DFT results

C4H6AuF6N2P in Pa-3, uniaxial strain ∥ [110]: +2%, transverse dimensions constant by r²SCAN+D3(BJ) -> σ_uniaxial (tensile > 0) 0.324 GPa